DFT results

compound; symmetry; functional; average nearest-neighbor distance around Te (CN = 3) [angstrom]
monoclinic BaCuCrTe3; P21/m; DFT-r2SCAN; 2.740